{"compound": "rhombohedral Al2Ga2PSb3", "space_group": "R3m, No. 160", "system": "neutral antisite P on the Ga sublattice (P_Ga) (next to 3 P and 1 Sb), 32-atom cell, from the pure elements", "method": "MACE-MPA-0 (machine-learned potential)", "formation energy E_f [eV]": 1.83}
{"compound": "SnGe3Si2N8", "space_group": "Pm", "system": "Al substituting for Ge (site 2 of 3), 1 in 6", "method": "PW91", "remark": "doubtful: the moment doesn't fit the electron count, so bands are partly filled on this k-mesh", "total spin magnetic moment of the cell [μ_B]": 0.690, "highest spin magnetic moment among all atomic sites [μ_B]": 0.143}
{"compound": "monoclinic SnGe4SeTe4", "space_group": "Cm, No. 8", "system": "neutral interstitial Sn (Sn_i), 30-atom cell, from the pure elements", "method": "LDA", "remark": "doubtful: it includes the strain energy of another functional's geometry", "formation energy E_f [eV]": 1.23}
{"compound": "(001) fcc gold surface", "system": "10.2 Å film", "observed": "bulk Au (Fm-3m): band gap = 0 eV (a metal, no gap)", "method": "revPBE", "calculated electronic band gap [eV]": 0.00}
{"compound": "trigonal BiNbCl", "space_group": "P3m1, No. 156", "system": "2D sheet, 3 layers", "method": "rev-vdW-DF2", "cleavage energy Ecl [J/m²]": 0.30}
{"compound": "tetragonal TiZr2HfO8", "space_group": "I-42m, No. 121", "system": "neutral antisite Hf on the Zr sublattice (Hf_Zr), 24-atom cell, from the pure elements", "method": "RPBE", "remark": "doubtful: it includes the strain energy of another functional's geometry", "formation energy E_f [eV]": 0.02}
{"compound": "wurtzite GaN", "space_group": "P63mc", "observed": "a = 3.189, c = 5.186 Å (hexagonal), density = 6.1 g/cm³ (298 K)", "method": "PBE", "a [Å]": 3.219, "lattice parameter c [Å]": 5.244, "theoretical density [g/cc]": 5.909, "⟨dNN⟩ [Å]": 1.968, "Ga–neighbour distance averaged over the 4 closest atoms [Å]": 1.970}
{"compound": "(100) tetragonal LaSi2NbO8 surface", "space_group": "I-4m2, No. 119", "system": "6.9 Å film", "method": "optB88-vdW", "remark": "doubtful: it includes the strain energy of another functional's geometry", "surface formation energy [J/m²]": 0.72}
{"compound": "trigonal TiSSe", "space_group": "P3m1, No. 156", "system": "2D sheet, 1 layer", "method": "PBEsol", "remark": "doubtful", "work function φ [eV]": 5.50}
{"compound": "r-boron nitride", "system": "2D sheet, 4 layers", "method": "non-SCC DFTB+LJ (tight binding)", "harmonic mean of the directional hole effective masses [m_0]": 0.646}
{"compound": "monoclinic Sn2GeSe6", "space_group": "C2/m, No. 12", "system": "neutral Se monovacancy (V_Se) (next to 1 Ge and 2 Sn), 27-atom cell", "method": "r2SCAN", "calculated gap between the highest occupied and lowest unoccupied levels [eV]": 0.000}
{"compound": "stishovite (SiO2)", "space_group": "P42/mnm", "system": "Bi substituting for Si, 1 in 8", "method": "r2SCAN", "a [Å]": 4.330, "lattice parameter c [Å]": 2.780, "average of the 6 shortest interatomic distances from the doping site [Å]": 2.099, "volume change per atom [%]": 11.38}
{"compound": "(0001) hexagonal BiRb3 surface", "space_group": "P63/mmc, No. 194", "system": "5.8 Å film", "method": "revPBE+D3(BJ)", "EA [eV]": 1.83}
{"compound": "(0001) beta-silicon nitride surface", "system": "7.3 Å film", "observed": "bulk Si3N4 (amorphous): band gap = 5.0 eV (approximate value)", "method": "HSEsol", "calculated electronic band gap [eV]": 3.23}
{"compound": "tetragonal TiHf3N4", "space_group": "I4/mmm, No. 139", "system": "P-on-N substitution (P_N) (next to 4 Hf and 2 Ti), 1 in 16", "method": "r2SCAN", "DOS within ~0.4 eV of EF [states/eV per atom]": 0.354}
{"compound": "monoclinic Sn2GeSi3N8", "space_group": "Pm, No. 6", "method": "PBE", "remark": "doubtful", "formation energy [eV/atom]": -0.31}